First-principles data

At the HSE06 on r2SCAN geometries level, an In atom (bonded to 5 O; 3.10 Å from the defect) at interstitial H (charge -1; as a hydroxyl; nearest metals Zn at 2.4 Å, In at 2.7 Å, In at 3.1 Å, Ga at 3.1 Å and Ga at 3.2 Å) in amorphous In-Ga-Zn oxide (In:Ga:Zn = 4:1:1) (remark: such values missed their lab check, which had only other elements; a learned potential made the glass; it may ionize in a larger cell; metals trap two of the electrons, and in HSE06 such forms are almost never as stable as charge +1; includes a lasting rearrangement of the glass) shows a ¹¹⁵In quadrupolar coupling constant C_Q of -90 MHz.
According to HSE06 on r2SCAN geometries, an In atom (bonded to 5 O; 2.69 Å from the defect) at interstitial H (charge +1; as a hydroxyl; nearest metals Zn at 2.4 Å, In at 2.7 Å, In at 2.7 Å, Zn at 2.9 Å and Zn at 3.0 Å) in amorphous indium gallium zinc oxide with an atomic ratio of In:Ga:Zn = 2:1:3 (remark: such values missed their lab check, which had only other elements; a learned potential made the glass) has a ¹¹⁵In quadrupolar coupling constant C_Q of -204 MHz.
According to HSE06 on r2SCAN geometries, an In atom (bonded to 5 O; to 6 O without the defect; 2.34 Å from the defect) at an O vacancy (charge +2; the missing O was bonded to 3 In; nearest metals In at 2.2 Å, In at 2.3 Å, In at 2.5 Å, In at 3.4 Å and In at 3.4 Å) in amorphous In-Ga oxide (In:Ga = 2:1) (remark: such values missed their lab check, which had only other elements; a learned potential made the glass) has a ¹¹⁵In quadrupolar coupling constant C_Q of 85 MHz.
At the LAK on r2SCAN geometries level, an In atom (bonded to 6 O; 3.47 Å from the defect) at interstitial H (charge -1; as a hydroxyl; nearest metals Ga at 2.6 Å, In at 2.7 Å, In at 2.8 Å, In at 3.0 Å and In at 3.4 Å) in amorphous indium gallium zinc oxide with an atomic ratio of In:Ga:Zn = 3:2:1 (remark: such values missed their lab check, which had only other elements; a learned potential made the glass; it may ionize in a larger cell; metals trap two of the electrons, and in HSE06 such forms are almost never as stable as charge +1) shows a ¹¹⁵In quadrupolar coupling constant C_Q of -230 MHz.
At the r²SCAN level, an In atom (bonded to 5 O; to 6 O without the defect; 2.41 Å from the defect) at an O vacancy holding one H (charge +1; as H on metal; the missing O was bonded to 3 In and 1 Zn; nearest metals In at 2.3 Å, In at 2.4 Å, In at 2.4 Å, Zn at 2.7 Å and In at 2.9 Å) in In-Zn-O in the amorphous phase (In:Zn at. ratio 2:1) (remark: such values missed their lab check, which had only other elements; a learned potential made the glass; the structure isn't a minimum in HSE06; includes a lasting rearrangement of the glass) shows a ¹¹⁵In quadrupolar coupling constant C_Q of -175 MHz and an asymmetry parameter of the nuclear quadrupole interaction of 0.48.
According to HSE06 on r2SCAN geometries, an In atom (bonded to 5 O; to 6 O without the defect; 1.93 Å from the defect) at an O vacancy with one H 2.6 Å away (charge -1; as H on metal; the missing O was bonded to 2 In and 1 Ga; the metals nearest to the vacant site are Ga at 1.6 Å, In at 1.9 Å, In at 2.0 Å, Ga at 3.6 Å and In at 3.7 Å) in amorphous In-Ga oxide (In:Ga = 1:1) (remark: such values missed their lab check, which had only other elements; a learned potential made the glass; metals trap two of the electrons, and in HSE06 such forms are almost never as stable as charge +1) has a ¹¹⁵In quadrupolar coupling constant C_Q of -117 MHz.
According to r²SCAN, an In atom (bonded to 5 O at 2.06 to 2.60 Å) in In-Ga-O in the amorphous phase (In:Ga at. ratio 1:2) (defect-free, quenched sample 4) (remark: such values missed their lab check, which had only other elements; a learned potential made the glass) has a ¹¹⁵In quadrupolar coupling constant C_Q of -187 MHz and an asymmetry parameter of the nuclear quadrupole interaction of 0.26.
According to r²SCAN, an In atom (bonded to 6 O; 3.70 Å from the defect) at an O vacancy (charge +2; the missing O was bonded to 3 Ga; nearest metals Ga at 1.9 Å, Ga at 1.9 Å, Ga at 2.0 Å, Ga at 3.5 Å and Ga at 3.6 Å) in In-Ga-O in the amorphous phase (In:Ga at. ratio 1:5) (remark: such values missed their lab check, which had only other elements; a learned potential made the glass) has a ¹¹⁵In quadrupolar coupling constant C_Q of -158 MHz and an asymmetry parameter of the nuclear quadrupole interaction of 0.56.
According to HSE06 on r2SCAN geometries, an In atom (bonded to 5 O; 3.38 Å from the defect) at interstitial H (charge +1; as a hydroxyl; nearest metals Zn at 2.5 Å, In at 2.7 Å, Zn at 2.7 Å, In at 2.8 Å and Ga at 3.1 Å) in amorphous indium gallium zinc oxide with an atomic ratio of In:Ga:Zn = 2:3:1 (remark: such values missed their lab check, which had only other elements; a learned potential made the glass; includes a lasting rearrangement of the glass) has a ¹¹⁵In quadrupolar coupling constant C_Q of 241 MHz.
According to HSE06 on r2SCAN geometries, an In atom (neighbours O at 2.03, 2.07, 2.14, 2.21 and 2.28 Å; nearest metal In at 3.08 Å; 2.16 Å from the defect) at an O vacancy (charge +2; the missing O was bonded to 4 In; nearest metals In at 2.1 Å, In at 2.2 Å, In at 2.5 Å, In at 2.6 Å and Zn at 3.4 Å) in amorphous indium gallium zinc oxide with an atomic ratio of In:Ga:Zn = 10:1:1 (remark: such values missed their lab check, which had only other elements; a learned potential made the glass) has a ¹¹⁵In quadrupolar coupling constant C_Q of -339 MHz and an asymmetry parameter of the nuclear quadrupole interaction of 0.67.
At the r²SCAN level, an In atom (bonded to 6 O; 3.92 Å from the defect) at an O vacancy (charge +2; the missing O was bonded to 4 In; nearest metals In at 2.5 Å, In at 2.6 Å, In at 2.7 Å, In at 2.8 Å and Ga at 2.9 Å) in In-Ga-O in the amorphous phase (In:Ga at. ratio 3:1) (remark: such values missed their lab check, which had only other elements; a learned potential made the glass) shows a ¹¹⁵In quadrupolar coupling constant C_Q of 159 MHz and an asymmetry parameter of the nuclear quadrupole interaction of 0.76.
According to LAK on r2SCAN geometries, an In atom (bonded to 7 O; 3.62 Å from the defect) at an O vacancy (charge 0; the missing O was bonded to 3 In and 1 Zn; nearest metals In at 2.0 Å, In at 2.2 Å, In at 2.5 Å, Zn at 3.3 Å and In at 3.5 Å) in In-Zn-O in the amorphous phase (In:Zn at. ratio 5:1) (remark: such values missed their lab check, which had only other elements; a learned potential made the glass; it may ionize in a larger cell; the sign means little, as η is near 1) has a ¹¹⁵In quadrupolar coupling constant C_Q of 176 MHz.
According to r²SCAN, an In atom (bonded to 5 O at 2.09 to 2.27 Å) in In-Zn-O in the amorphous phase (In:Zn at. ratio 1:5) (defect-free, quenched sample 3) (remark: such values missed their lab check, which had only other elements; a learned potential made the glass) has a ¹¹⁵In quadrupolar coupling constant C_Q of -166 MHz and an asymmetry parameter of the nuclear quadrupole interaction of 0.66.
According to HSE06 on r2SCAN geometries, an In atom (bonded to 4 O; 3.52 Å from the defect) at interstitial H (charge -1; as a hydroxyl; nearest metals Zn at 2.6 Å, Zn at 2.7 Å, In at 2.7 Å, Ga at 3.0 Å and Zn at 3.2 Å) in amorphous indium gallium zinc oxide with an atomic ratio of In:Ga:Zn = 2:1:2 (remark: such values missed their lab check, which had only other elements; a learned potential made the glass; it may ionize in a larger cell; metals trap two of the electrons, and in HSE06 such forms are almost never as stable as charge +1; includes a lasting rearrangement of the glass) has a ¹¹⁵In quadrupolar coupling constant C_Q of -353 MHz.
At the r²SCAN level, an In atom (with a share of the trapped electrons; neighbours O at 2.18, 2.20, 2.30 and 2.38 Å; nearest metal Ga at 2.70 Å; 1.98 Å from the defect) at an O vacancy (charge 0; the missing O was bonded to 1 In and 3 Ga; nearest metals Ga at 1.4 Å, In at 2.0 Å, Ga at 2.3 Å, Ga at 2.6 Å and Ga at 3.5 Å) in amorphous indium gallium zinc oxide with an atomic ratio of In:Ga:Zn = 1:2:1 (remark: such values missed their lab check, which had only other elements; a learned potential made the glass) shows a ¹¹⁵In quadrupolar coupling constant C_Q of -264 MHz and an asymmetry parameter of the nuclear quadrupole interaction of 0.88.
At the HSE06 on r2SCAN geometries level, an In atom (with a share of the trapped electrons; neighbours O at 2.11, 2.15, 2.24 and 2.38 Å; nearest metal In at 3.15 Å; 2.01 Å from the defect) at an O vacancy (charge 0; the missing O was bonded to 4 In; nearest metals In at 2.0 Å, In at 2.1 Å, In at 2.3 Å, In at 2.8 Å and In at 3.4 Å) in amorphous In2O3 (a-In2O3) (remark: such values missed their lab check, which had only other elements; a learned potential made the glass; the structure isn't a minimum in HSE06; it may ionize in a larger cell) shows a ¹¹⁵In quadrupolar coupling constant C_Q of 366 MHz and an asymmetry parameter of the nuclear quadrupole interaction of 0.69.